Relaxed structures from a DFT study of randomly placed W atoms on Ir sites in IrAl (Pm-3m); 2.8 per 100 lattice sites, or 6% of the Ir sites

They can include metastable forms, forms that only their symmetry keeps from distorting, and reference structures, such as a clean host or a free molecule. Many lattices were held, and may come from another functional. Learned potentials proposed many of the starting structures, and made any amorphous part.

A periodic cell (106 Al, 100 Ir and 6 W atoms), relaxed in PBEsol with the lattice free:
212
Lattice="0.0003 -11.9754 5.9972 2.9996 -5.9911 -12.0012 14.9859 2.9934 2.9983" pbc="T T T"
Al 4.497 -7.49 -10.501
Al 10.473 -4.509 -10.496
W 2.963 -8.967 -9.03
Ir 6.027 -8.975 -9.021
Ir 5.969 -5.974 -9.005
W 8.997 -5.991 -8.981
Ir 12.037 -5.985 -8.999
Ir 2.992 -5.942 -9.019
Al 4.384 -10.487 -7.615
Al 7.609 -10.472 -7.619
Al 4.494 -13.453 -7.504
Al 4.481 -7.494 -7.519
Al 7.504 -7.51 -7.511
Al 10.494 -7.48 -7.495
Al 13.492 -7.471 -7.505
Al 4.496 -4.509 -7.507
Al 7.491 -4.502 -7.499
Al 10.478 -4.496 -7.502
Al 13.492 -4.5 -7.505
Al 16.48 -4.485 -7.509
Ir 14.966 -2.983 -6.061
Ir 2.996 -14.983 -6.004
Ir 6 -14.949 -6.006
Ir 2.972 -12.009 -5.99
Ir 9.031 -11.988 -6.002
Ir 12.008 -11.981 -6.004
W 6.003 -11.735 -6.012
W 6.006 -9.223 -5.998
Ir 2.991 -8.979 -5.962
Ir 9.029 -8.979 -5.98
Ir 12.002 -8.984 -5.999
Ir 14.972 -9.003 -6.005
Ir 3.04 -5.973 -5.987
Ir 6.003 -6.04 -5.992
Ir 11.981 -5.984 -5.982
Ir 14.936 -6.002 -6.019
Ir 3.017 -2.978 -6.006
Ir 5.998 -3.008 -6.018
Ir 8.979 -2.978 -5.983
Ir 11.968 -2.997 -6.014
Ir 8.993 -5.984 -5.944
Al 4.499 -16.47 -4.499
Al 7.502 -16.48 -4.502
Al 4.499 -13.453 -4.505
Al 7.5 -13.454 -4.497
Al 10.489 -13.478 -4.5
Al 13.491 -13.486 -4.511
Al 10.507 -10.481 -4.505
Al 13.493 -10.485 -4.503
Al 16.489 -10.484 -4.503
Al 4.487 -7.507 -4.503
Al 7.503 -7.505 -4.496
Al 10.487 -7.479 -4.499
Al 13.493 -7.478 -4.502
Al 16.481 -7.474 -4.504
Al 1.497 -4.504 -4.518
Al 4.508 -4.507 -4.51
Al 7.481 -4.508 -4.5
Al 10.474 -4.493 -4.493
Al 13.499 -4.489 -4.501
Al 16.475 -4.488 -4.501
Al 10.487 -1.502 -4.49
Al 13.5 -1.511 -4.498
Al 16.488 -1.511 -4.507
Al 4.387 -10.479 -4.402
Al 7.601 -10.477 -4.398
Ir 5.986 -14.961 -3.007
Ir 12 -14.964 -3.014
Ir 14.99 -14.977 -3.037
Ir 2.994 -14.944 -3.005
Ir 8.989 -14.921 -2.996
Ir 2.962 -11.979 -2.974
Ir 5.996 -11.984 -3
Ir 9.03 -11.963 -2.974
Ir 12.003 -11.98 -3.002
Ir 14.988 -11.989 -3.015
Ir 2.965 -8.974 -2.953
Ir 5.996 -8.971 -2.975
Ir 9.025 -8.973 -2.957
Ir 11.994 -8.986 -2.997
Ir 14.976 -9.006 -3.007
Ir 3.006 -5.999 -2.987
Ir 5.995 -6.014 -2.992
Ir 8.986 -5.999 -2.968
Ir 11.97 -6 -2.99
Ir 14.963 -6.042 -2.989
Ir 2.986 -3.013 -3.018
Ir 5.988 -3.048 -3.013
Ir 8.974 -3.007 -2.995
Ir 11.938 -3 -3.005
W 14.986 -2.997 -3.008
Al 4.506 -13.463 -1.503
Al 7.488 -13.465 -1.505
Al 10.492 -13.487 -1.5
Al 13.494 -13.487 -1.509
Al 16.49 -13.483 -1.503
Al 1.489 -10.474 -1.488
Al 4.504 -10.484 -1.489
Al 7.483 -10.487 -1.488
Al 10.506 -10.482 -1.489
Al 13.493 -10.484 -1.506
Al 16.483 -10.483 -1.508
Al 1.488 -7.469 -1.489
Al 4.497 -7.489 -1.492
Al 7.488 -7.491 -1.49
Al 10.499 -7.476 -1.485
Al 13.49 -7.484 -1.505
Al 16.471 -7.48 -1.514
Al 1.493 -4.492 -1.508
Al 4.503 -4.495 -1.515
Al 7.482 -4.493 -1.508
Al 10.485 -4.483 -1.504
Al 13.495 -4.479 -1.512
Al 16.477 -4.492 -1.517
Al 1.496 -1.506 -1.515
Al 4.507 -1.49 -1.516
Al 7.472 -1.485 -1.512
Al 10.49 -1.501 -1.519
Al 13.501 -1.513 -1.52
Ir 2.982 -11.968 -0.007
Ir 5.995 -11.972 -0.041
Ir 9.011 -11.97 -0.005
Ir 12.001 -11.98 -0.004
Ir 14.985 -11.964 -0.024
Ir 2.995 -8.981 0.015
Ir 5.996 -8.975 0.004
Ir 8.998 -8.984 0.015
Ir 11.993 -8.982 0.003
Ir 14.976 -8.98 -0.003
Ir 3.002 -5.984 0
Ir 6.001 -5.993 -0.001
Ir 8.994 -5.987 0.011
Ir 11.991 -5.982 0.003
Ir 14.975 -5.996 0.019
Ir 3.016 -2.998 -0.03
Ir 6.005 -3.016 -0.012
Ir 8.988 -2.987 -0.001
Ir 11.977 -2.993 0.008
Ir 14.984 -2.997 0.04
Ir 2.971 -0.005 -0.005
Ir 5.991 -0.002 0
Ir 9.018 -0.001 -0.008
Ir 12 -0.009 -0.02
Ir 14.984 0.003 -0.025
Al 1.497 -13.473 1.489
Al 4.501 -13.469 1.502
Al 7.479 -13.467 1.505
Al 1.498 -10.484 1.51
Al 4.496 -10.485 1.514
Al 7.486 -10.487 1.512
Al 10.494 -10.489 1.505
Al 13.5 -10.484 1.499
Al 16.476 -10.489 1.506
Al 1.5 -7.48 1.508
Al 4.501 -7.484 1.507
Al 7.498 -7.496 1.503
Al 10.494 -7.484 1.5
Al 13.491 -7.48 1.499
Al 1.496 -4.477 1.501
Al 4.501 -4.479 1.498
Al 7.503 -4.485 1.496
Al 10.493 -4.483 1.498
Al 13.496 -4.479 1.499
Al 4.505 -1.492 1.502
Al 7.491 -1.468 1.493
Al 10.493 -1.488 1.501
Al 13.507 -1.496 1.492
Al 10.491 1.486 1.496
Al 13.497 1.485 1.488
Ir 14.992 0.001 2.943
Ir 2.943 -11.983 2.993
W 5.991 -11.975 2.981
Ir 9.038 -11.976 2.993
Ir 12.004 -11.966 2.987
Ir 14.993 -11.928 2.986
Ir 2.985 -8.982 3.001
Ir 9.009 -8.973 3.002
Ir 11.994 -8.975 2.992
Ir 14.979 -8.959 2.992
Ir 5.994 -8.937 3.001
Ir 3.013 -6.014 2.975
Ir 6.038 -5.995 2.972
Ir 9.012 -5.988 3
Ir 11.994 -5.986 2.997
Ir 14.984 -5.987 3.009
Ir 6.052 -3.018 2.969
Ir 9.021 -2.998 2.999
Ir 11.998 -2.993 3.002
Ir 14.987 -3.005 3.006
Ir 12.002 -0.003 2.973
Al 1.503 -10.484 4.497
Al 4.501 -10.492 4.496
Al 7.474 -10.495 4.491
Al 10.493 -10.49 4.486
Al 13.498 -10.484 4.482
Al 4.506 -7.465 4.494
Al 7.492 -7.488 4.496
Al 10.494 -7.49 4.497
Al 13.489 -7.487 4.499
Al 7.505 -4.484 4.497
Al 10.497 -4.488 4.498
Al 13.485 -4.498 4.498
Al 13.49 -1.489 4.496
Ir 5.997 -8.964 6
Ir 8.988 -8.99 5.993
Ir 11.983 -8.993 5.982
Ir 14.962 -8.984 5.984
Ir 11.988 -5.999 5.993
Ir 14.98 -6.008 6.002
Ir 14.952 -3.055 5.973
Al 13.49 -7.493 7.491
Ir 14.979 -8.975 8.971

A periodic cell (106 Al, 100 Ir and 6 W atoms), relaxed in PBEsol with the lattice free:
212
Lattice="-2.9937 12.0141 5.9958 2.9946 -6.0099 11.9979 14.9383 2.9943 0.0034" pbc="T T T"
Al 1.481 1.503 1.509
Al 4.477 1.498 1.52
Al 7.459 1.492 1.514
Al 10.472 1.485 1.494
Al 7.464 4.503 1.515
Al 10.466 4.509 1.511
Al 13.459 4.501 1.506
Ir 2.981 -0.026 3.007
Ir 5.954 -0.033 2.996
Ir 0 2.968 3.008
Ir 2.983 2.976 3.017
Ir 5.973 2.955 3.012
Ir 8.972 2.996 2.998
Ir 11.962 3.038 2.994
Ir 14.95 2.988 3.021
W -0.026 6.008 3.005
Ir 2.982 6.01 3.012
W 5.996 6.005 3.006
Ir 9.012 6.008 3.003
Ir 11.966 6.007 2.998
Al 1.487 -1.529 4.498
Al 4.485 -1.518 4.489
Al 1.487 1.491 4.497
Al 4.473 1.499 4.485
Al 7.467 1.496 4.473
Al 10.486 1.491 4.473
Al 13.445 1.471 4.497
Al 1.483 4.515 4.493
Al 4.487 4.516 4.488
Al 7.469 4.503 4.493
Al 10.471 4.501 4.484
Al 13.449 4.49 4.491
Al -1.509 7.51 4.506
Al 1.478 7.496 4.499
Al 4.492 7.491 4.488
Al 7.464 7.502 4.494
Al 10.464 7.504 4.489
Al 13.44 7.506 4.507
Al 7.462 10.529 4.498
Al 10.456 10.511 4.497
Ir 8.916 12.011 5.946
Ir 2.988 -0.012 5.992
Ir 5.963 0.017 5.965
Ir 8.966 0.023 5.968
Ir 14.951 -0.02 6.045
Ir 0.002 2.979 6.01
Ir 2.988 3.001 5.996
Ir 5.978 2.99 6.006
Ir 8.97 2.997 5.984
Ir 11.956 2.996 6.011
Ir 14.938 2.975 6.008
Ir 0.004 5.988 6.049
Ir 2.994 5.995 6.024
Ir 5.987 5.998 6.045
Ir 8.981 5.988 6.005
Ir 11.959 5.978 6.001
Ir 11.931 8.95 6.017
Ir 0.039 9.007 6.016
Ir 3.006 8.988 5.991
Ir 5.978 9.018 6.005
Ir 8.945 8.976 5.978
Ir -0.013 11.995 6.035
Ir 2.981 11.974 6.021
Ir 5.934 12.022 5.983
W 11.942 12.002 5.999
Ir 11.952 -0.014 6.053
Al 7.473 -1.402 7.389
Al 1.502 -1.512 7.505
Al 4.512 -1.503 7.493
Al 10.44 -1.5 7.497
Al 1.495 1.492 7.489
Al 4.482 1.502 7.49
Al 7.474 1.508 7.494
Al 10.463 1.493 7.496
Al 13.438 1.479 7.506
Al 1.486 4.504 7.495
Al 4.492 4.505 7.494
Al 7.472 4.503 7.492
Al 10.462 4.493 7.494
Al 13.445 4.487 7.497
Al 1.488 7.497 7.489
Al 4.495 7.494 7.489
Al 7.475 7.495 7.495
Al 10.456 7.495 7.498
Al 13.442 7.499 7.496
Al -1.518 10.485 7.51
Al 1.488 10.483 7.498
Al 4.487 10.499 7.501
Al 7.478 10.518 7.486
Al 10.45 10.493 7.496
Al 13.433 10.497 7.499
Al 10.45 13.513 7.494
Ir 3.026 -2.994 8.994
W 6.216 -2.995 9.003
W 8.73 -3 9
Ir 2.984 0.004 8.97
Ir 5.96 0.03 8.984
Ir 8.978 0.025 8.983
Ir 11.952 -0.004 9.023
Ir 14.944 -0.007 9.018
Ir 2.987 3.002 8.983
Ir 5.98 3.006 8.999
Ir 8.966 3.007 8.989
Ir 11.952 2.993 9.007
Ir 14.935 2.989 8.994
Ir 0.001 5.999 9.019
Ir 2.991 5.994 8.998
Ir 5.98 5.993 9.013
Ir 8.969 5.978 9.001
Ir 11.955 5.984 8.999
Ir 14.938 5.987 8.996
Ir 8.968 8.948 8.992
Ir 0.026 8.991 9.015
Ir 2.996 8.986 8.981
Ir 5.973 8.989 8.984
Ir 11.962 8.967 9.022
Ir 5.926 12.004 8.982
W 8.963 12.001 8.99
Ir 11.987 11.989 9.045
Al 4.509 -4.504 10.512
Al 1.51 -1.498 10.492
Al 4.504 -1.49 10.502
Al 10.43 -1.497 10.512
Al 13.441 -1.509 10.503
Al 16.454 -1.501 10.506
Al 1.501 1.491 10.488
Al 4.479 1.498 10.491
Al 7.477 1.505 10.495
Al 10.452 1.498 10.501
Al 13.444 1.491 10.506
Al 1.484 4.493 10.484
Al 4.485 4.49 10.49
Al 7.479 4.492 10.493
Al 10.456 4.501 10.5
Al 13.443 4.496 10.497
Al 1.499 7.501 10.492
Al 4.487 7.504 10.483
Al 7.477 7.505 10.487
Al 10.45 7.501 10.496
Al 13.446 7.497 10.504
Al 4.482 10.503 10.467
Al 7.481 10.511 10.473
Al 10.449 10.508 10.495
Al 13.435 10.506 10.502
Al 7.479 -1.394 10.607
Ir 2.986 0.004 11.946
Ir 2.996 -5.963 11.997
Ir 2.993 -2.988 11.99
Ir 5.965 -2.989 12.038
Ir 8.979 -3.017 12.025
Ir 11.955 -3.004 12.011
Ir 14.934 -2.978 11.985
Ir 5.968 0.033 12.006
Ir 8.984 0.034 11.988
Ir 11.964 -0.003 11.999
Ir 14.949 0.007 12
Ir 2.987 3.008 11.972
Ir 5.977 2.996 12.004
Ir 8.964 3.017 11.992
Ir 11.945 3.001 12
Ir 14.925 2.998 11.977
Ir 0.004 6.009 12
Ir 2.978 5.977 11.969
Ir 5.986 5.974 11.976
Ir 8.96 6.007 12
Ir 11.947 6.003 11.988
Ir 14.941 5.995 11.975
Ir 0.003 9.003 12.002
Ir 2.975 9.005 11.962
Ir 5.994 9.01 11.962
Ir 8.965 8.995 12.009
Ir 11.949 9.003 12.009
Al 4.479 7.404 13.397
Al 4.479 -1.49 13.518
Al 7.476 -1.497 13.532
Al 1.494 1.5 13.498
Al 4.465 1.493 13.519
Al 7.48 1.493 13.529
Al 10.465 1.506 13.52
Al 13.449 1.497 13.51
Al 16.444 1.5 13.498
Al 1.496 4.495 13.506
Al 4.474 4.49 13.511
Al 7.472 4.498 13.51
Al 10.448 4.509 13.503
Al 13.449 4.501 13.499
Al 1.523 7.509 13.5
Al 7.44 7.508 13.499
Al 10.449 7.516 13.505
Al 13.45 7.502 13.496
Al 10.442 10.504 13.513
Al 13.451 10.508 13.512
Ir 14.921 6.012 14.947
Ir 2.991 3.032 14.984
Ir 5.976 3.01 15
Ir 11.946 3.02 14.993
Ir 14.895 2.99 14.981
Ir 8.969 3.051 15.002
Ir -0.002 6.024 14.986
Ir 2.968 5.998 15.003
Ir 5.986 5.984 14.999
Ir 8.956 6.03 14.991
Ir 11.937 6.016 14.96
Ir 8.926 9.014 15.008
Ir 11.952 9.012 14.999
Al 1.489 4.487 16.498
Al 4.469 4.48 16.496
Al 7.473 4.496 16.49
Al 7.438 7.508 16.502
Al 10.456 7.505 16.499
Al 13.449 7.498 16.503
Al 4.474 7.405 16.604

A periodic cell (106 Al, 100 Ir and 6 W atoms), relaxed in PBEsol with the lattice free:
212
Lattice="0.0021 -5.9852 11.9921 -8.9915 8.9797 5.9955 -11.9925 -8.981 -3.0016" pbc="T T T"
Al -13.496 -7.479 -1.509
Al -10.492 -7.479 -1.516
Ir -11.997 -8.978 -0.012
Ir -14.994 -5.989 0.006
Ir -12.004 -5.991 0.007
Ir -8.996 -5.979 0.037
Ir -8.989 -2.985 0.024
Ir -6 -2.995 -0.006
Ir -0.034 -0.015 0.005
Al -13.5 -7.488 1.504
Al -10.481 -7.48 1.501
Al -16.49 -4.491 1.495
Al -13.482 -4.484 1.502
Al -10.496 -4.492 1.504
Al -7.502 -4.496 1.505
Al -4.494 -4.48 1.499
Al -13.478 -1.502 1.493
Al -10.495 -1.509 1.5
Al -7.494 -1.502 1.499
Al -4.494 -1.506 1.492
Al -1.506 -1.501 1.493
Al -4.499 1.49 1.497
Ir -2.997 -2.99 2.947
Ir -11.974 -8.972 2.969
Ir -8.982 -8.972 2.974
Ir -14.986 -5.953 2.989
Ir -11.99 -5.996 2.998
Ir -8.994 -5.967 3.018
Ir -5.991 -5.979 3.012
Ir -17.994 -3.022 2.997
Ir -15.001 -2.982 2.987
Ir -11.991 -2.992 2.953
Ir -8.986 -2.987 2.998
Ir -6.002 -2.995 2.987
Ir -17.985 -0.03 3.022
Ir -14.955 -0.009 3.012
Ir -11.974 0.007 2.991
Ir -8.989 -0.006 3.004
Ir -5.994 -0.014 2.994
Ir -3 0.008 2.964
Ir -8.982 2.983 3.001
Ir -5.992 2.965 2.998
Al -13.48 -10.474 4.494
Al -10.478 -10.489 4.503
Al -13.493 -7.494 4.504
Al -10.497 -7.494 4.514
Al -7.491 -7.486 4.501
Al -16.485 -4.479 4.499
Al -13.494 -4.476 4.509
Al -10.499 -4.478 4.517
Al -7.5 -4.475 4.521
Al -4.483 -4.474 4.512
Al -19.479 -1.486 4.482
Al -16.5 -1.488 4.492
Al -13.484 -1.501 4.506
Al -10.505 -1.502 4.509
Al -7.495 -1.508 4.51
Al -4.481 -1.5 4.504
Al -1.502 -1.494 4.502
Al -16.496 1.503 4.485
Al -13.482 1.505 4.498
Al -10.495 1.498 4.503
Al -7.491 1.494 4.495
Al -4.48 1.489 4.504
Al -13.486 4.484 4.487
Al -10.487 4.491 4.491
Al -7.482 4.487 4.49
Ir -12.008 -12 5.99
W -15.013 -8.983 5.992
Ir -11.989 -8.995 5.994
W -8.974 -8.977 6
Ir -15.009 -5.955 5.986
Ir -11.997 -6.007 5.996
Ir -8.981 -5.96 6.004
Ir -5.989 -5.985 5.999
Ir -18.01 -2.99 5.977
Ir -15.041 -2.966 5.992
W -12.001 -2.982 5.998
Ir -8.974 -2.967 6.002
Ir -6.023 -2.985 5.997
W -2.988 -2.991 5.995
Ir -17.993 0 6.002
Ir -15.002 0.03 5.994
Ir -8.993 0.026 5.995
Ir -6.018 0.013 5.978
Ir -3 0.04 5.964
Ir -11.997 0.06 5.996
Ir -14.979 3.005 6.009
Ir -11.985 3.021 5.994
Ir -8.992 3.002 5.993
Ir -5.996 2.986 5.99
Ir -11.991 5.989 5.967
Ir -8.994 5.986 5.981
Al -13.506 -10.481 7.488
Al -10.512 -10.482 7.485
Al -16.491 -7.484 7.483
Al -13.494 -7.499 7.474
Al -10.502 -7.492 7.489
Al -7.491 -7.481 7.504
Al -4.487 -7.492 7.481
Al -16.487 -4.486 7.476
Al -13.494 -4.479 7.48
Al -10.499 -4.477 7.482
Al -7.503 -4.472 7.479
Al -4.485 -4.481 7.49
Al -1.51 -4.493 7.494
Al -19.477 -1.494 7.496
Al -16.493 -1.488 7.487
Al -13.49 -1.497 7.487
Al -10.509 -1.497 7.489
Al -7.5 -1.497 7.488
Al -4.505 -1.501 7.488
Al -16.499 1.504 7.502
Al -13.489 1.504 7.492
Al -10.502 1.504 7.489
Al -7.498 1.496 7.498
Al -4.491 1.497 7.487
Al -10.496 4.504 7.491
Al -7.496 4.494 7.489
Ir -17.977 -5.995 8.939
Ir -12.048 -11.978 8.988
W -8.991 -11.974 8.987
Ir -15.004 -8.977 9.033
Ir -12.007 -8.975 9.013
Ir -8.986 -8.953 9.011
Ir -5.967 -8.971 9.003
Ir -14.973 -5.973 8.985
Ir -11.986 -5.998 8.996
Ir -8.996 -5.952 9.001
Ir -6.001 -5.984 8.987
Ir -3.022 -6.02 8.996
Ir -20.929 -2.996 8.988
Ir -17.962 -2.994 8.951
Ir -14.991 -2.987 9.003
Ir -11.993 -2.992 9.042
Ir -8.992 -2.978 9.011
Ir -6.023 -3.004 9.007
Ir -3.016 -3.024 9.027
Ir -14.97 0.006 8.984
Ir -11.991 0.012 9.002
Ir -9.02 0.006 8.991
Ir -6.05 -0.003 8.982
Ir -11.992 2.993 8.984
Ir -9.007 3.001 8.986
Ir -6.014 3.003 8.967
Ir -8.988 5.992 8.975
Al -13.498 -10.478 10.485
Al -10.488 -10.483 10.478
Al -7.5 -10.48 10.481
Al -16.48 -7.48 10.491
Al -13.493 -7.485 10.493
Al -10.477 -7.493 10.479
Al -7.508 -7.49 10.48
Al -4.498 -7.485 10.484
Al -19.463 -4.484 10.489
Al -16.492 -4.489 10.494
Al -13.474 -4.498 10.491
Al -10.494 -4.487 10.489
Al -7.497 -4.493 10.491
Al -4.491 -4.487 10.483
Al -1.521 -4.488 10.483
Al -16.487 -1.509 10.494
Al -13.476 -1.499 10.495
Al -10.495 -1.504 10.493
Al -7.495 -1.488 10.486
Al -4.495 -1.502 10.492
Al -13.481 1.491 10.505
Al -10.495 1.498 10.498
Al -7.488 1.498 10.482
Al -10.494 4.506 10.502
Al -7.487 4.494 10.493
Ir -14.977 -8.991 12.007
Ir -11.979 -8.987 11.974
W -17.979 -6.002 11.983
Ir -14.932 -5.991 11.995
Ir -11.957 -5.995 11.99
Ir -8.984 -5.984 11.999
Ir -5.999 -5.993 11.986
Ir -3.013 -5.995 11.984
Ir -17.966 -2.993 11.984
Ir -14.937 -3 11.983
Ir -11.965 -3.004 12.014
Ir -8.981 -2.996 12
Ir -6.003 -3.001 11.995
Ir -3.026 -3.005 12.023
Ir -14.935 -0.007 11.993
Ir -11.961 -0.025 11.995
Ir -8.984 -0.006 11.993
Ir -6.007 -0.014 11.99
Ir -11.986 2.944 11.986
Ir -8.988 2.98 11.974
Al -16.486 -7.477 13.493
Al -19.496 -4.498 13.483
Al -16.467 -4.498 13.486
Al -13.474 -4.498 13.491
Al -10.48 -4.496 13.492
Al -7.487 -4.499 13.492
Al -16.461 -1.508 13.491
Al -13.475 -1.503 13.49
Al -10.479 -1.503 13.49
Al -7.48 -1.5 13.497
Al -4.494 -1.492 13.498
Al -10.49 1.5 13.486
Al -7.484 1.505 13.491
Ir -14.926 -2.995 14.99
Ir -11.957 -2.996 14.993
Ir -11.978 -0.014 14.983
Ir -8.993 -0.017 14.985
Ir -5.991 -0.048 14.993
Ir -9.035 2.983 14.981
Al -10.492 1.502 16.473
Al -7.485 1.505 16.487
